Calculated properties

RbTlLaInO4 (P2/m) by r2SCAN meta-GGA → energy of mixing from Rb2LaInO4 and Tl2LaInO4 in the P2/m structure 0.030 meV/atom